Q: What does GGA-PBEsol give for In2GaAl2N5 (R3m)?
A: The calculated band gap is 0.70 eV.

Task: estimate the r²SCAN result for BeHgZn2S4 (R3m) (+1.5% uniaxial deformation along [1-100], cell otherwise fixed).
Answer: lowest optical phonon at the zone centre (negative if imaginary) 29.09 cm⁻¹, mean electronic relative permittivity 6.000 and long-wavelength refractive index (mean over directions) 2.450

Task: estimate the EAM (force field) result for WMo8 (I4/mmm) (ε_biax = +1.2% in the (100) plane).
Answer: lowest optical phonon at the zone centre (negative if imaginary) 118.2 cm⁻¹

Task: estimate the r²SCAN result for ZrGeO4 (Cmmm).
Answer: mean electronic relative permittivity 4.490 and long-wavelength refractive index (mean over directions) 2.119

Task: estimate the HSE result for BeZn2SeTe2 (P63mc).
Answer: electron effective mass 0.17 m_e

Q: What does r²SCAN+D3(BJ)-ATM give for SnH4 (C2/c)?
A: The volume is 15.2 Å³/atom.

Q: What does HISS+SOC give for In2GaAlSbP3 (P1) (remark: doubtful: it includes the strain energy of another functional's geometry)?
A: The energy of mixing from In2GaAlP4 and In2GaAlSb4 in the I-4 structure is 39.89 meV/atom.

Q: What does PBEsol+D4 give for zinc-blende MgSe (F-43m)?
A: The energy relative to the wurtzite structure is 5.64 meV/atom.